Simulation summary

formula; space group; system; theory; remark; result
Ti2ZnGa; P4/mmm, No. 123; under biaxial strain of +1.2% in the (001) plane; PBEsol+DMFT; -; "largest lasting moment of a d shell in the paramagnet 0.335 μB; largest instantaneous moment of a d shell 1.694 μB; mass enhancement of the quasiparticles 1.371"
omega-phase Ti; -; -; PBEsol+DMFT; -; "largest lasting moment of a d shell in the paramagnet 0.134 μB; largest instantaneous moment of a d shell 1.695 μB; mass enhancement of the quasiparticles 1.210"
TaRu; P4/mmm; -; PBEsol+DMFT; -; "largest lasting moment of a d shell in the paramagnet 0.098 μB; largest instantaneous moment of a d shell 1.500 μB; mass enhancement of the quasiparticles 1.079"
HfNbPtS6; P3m1, No. 156; -; PBEsol+DMFT; -; "largest lasting moment of a d shell in the paramagnet 0.229 μB; largest instantaneous moment of a d shell 1.682 μB; mass enhancement of the quasiparticles 1.163"
Ba2CoB2O6; R-3m, No. 166; under biaxial strain of +1.2% in the (0001) plane; PBEsol+DMFT; -; "largest lasting moment of a d shell in the paramagnet 2.885 μB; largest instantaneous moment of a d shell 2.905 μB"
TiMn2Al; P4/mmm; -; PBEsol+DMFT; -; "largest lasting moment of a d shell in the paramagnet 1.332 μB; largest instantaneous moment of a d shell 2.292 μB; mass enhancement of the quasiparticles 2.709"
Ta2MnCuPt12; I4/mmm, No. 139; under biaxial strain of -0.5% in the (001) plane; PBEsol+DMFT; -; "largest lasting moment of a d shell in the paramagnet 4.030 μB; largest instantaneous moment of a d shell 4.116 μB"
RuPtNi4; C2/m, No. 12; -; PBEsol+DMFT; -; "largest lasting moment of a d shell in the paramagnet 0.412 μB; largest instantaneous moment of a d shell 1.596 μB; mass enhancement of the quasiparticles 1.619"
La2FeGaC; P4/mmm; -; PBEsol+DMFT; -; "largest lasting moment of a d shell in the paramagnet 0.985 μB; largest instantaneous moment of a d shell 2.030 μB; mass enhancement of the quasiparticles 1.933"
CoAg5; Cmmm, No. 65; -; PBEsol+DMFT; not the ground state; "largest lasting moment of a d shell in the paramagnet 1.880 μB; largest instantaneous moment of a d shell 1.954 μB"
IrAgPtNiAl4; Pmmm, No. 47; -; PBEsol+DMFT; -; "largest lasting moment of a d shell in the paramagnet 0.043 μB; largest instantaneous moment of a d shell 0.939 μB; mass enhancement of the quasiparticles 1.062"
V3Mn4Ga; R-3m, No. 166; -; PBEsol+DMFT; -; "largest lasting moment of a d shell in the paramagnet 0.868 μB; largest instantaneous moment of a d shell 2.257 μB; mass enhancement of the quasiparticles 1.930"